Calculated properties

HSE06 gives a (110) slab of monoclinic FeCo₄Ge (iron cobalt germanide) (C2/m, No. 12) (film thickness 12.6 Å) a calculated Eg of 0.00 eV.